Calculated properties

La<sub>8</sub>Be<sub>7</sub>AlGe<sub>4</sub>Si<sub>4</sub> (P6<sub>3</sub>mc) | r2SCAN meta-GGA (remark: the magnetic order is undecided) | maximum local magnetic moment 0.17 μ_B | magnetic polarization J 0.09 T | modulus of the electron spin polarization P(E<sub>F</sub>) 28 %
Fe<sub>2</sub>AlC (R-3m) | DFT (PBEsol) | maximum local magnetic moment 1.01 μ_B | magnetic polarization J 0.00 T | modulus of the electron spin polarization P(E<sub>F</sub>) 0.00 % | energy of the lowest non-ferromagnetic order relative to the ferromagnetic state -17 meV per magnetic atom
VSe<sub>5</sub> (C222<sub>1</sub>) | r2SCAN+rVV10 | maximum local magnetic moment 1.27 μ_B | magnetic polarization J 0.00 T | energy of the lowest non-ferromagnetic order relative to the ferromagnetic state -1.2 meV per magnetic atom
Mg2InO4 (Cm) | r2SCAN meta-GGA (remark: the magnetic order is undecided) | maximum local magnetic moment 0.11 μ_B | magnetic polarization J 0.02 T | modulus of the electron spin polarization P(E<sub>F</sub>) 90 %
CuTaF8 (P21/c) | r2SCAN+rVV10 | maximum local magnetic moment 1.18 μ_B | magnetic polarization J 0.00 T | energy of the lowest non-ferromagnetic order relative to the ferromagnetic state -57 meV per magnetic atom
YFeOs (Cmcm) | r2SCAN meta-GGA | maximum local magnetic moment 2.88 μ_B | magnetic polarization J 0.56 T | modulus of the electron spin polarization P(E<sub>F</sub>) 16 % | energy of the lowest non-ferromagnetic order relative to the ferromagnetic state 20 meV per magnetic atom
ZrTi3Mn8 (P3m1) | r2SCAN meta-GGA | maximum local magnetic moment 3.10 μ_B | magnetic polarization J 0.00 T | modulus of the electron spin polarization P(E<sub>F</sub>) 0.00 %
Co<sub>3</sub>PdAs<sub>2</sub> (P4mm) | r2SCAN meta-GGA | maximum local magnetic moment 1.63 μ_B | magnetic polarization J 0.00 T | modulus of the electron spin polarization P(E<sub>F</sub>) 0.00 % | energy of the lowest non-ferromagnetic order relative to the ferromagnetic state -70 meV per magnetic atom